Simulation summary

| Formula | Case | Theory | Lowest optical-branch frequency at the BZ center (negative for an imaginary mode) [cm^-1] |
|---|---|---|---|
| Pt1 Se2 | 2D form | PET-OMAD-S+D3(BJ) (machine-learned potential) | 179.0 |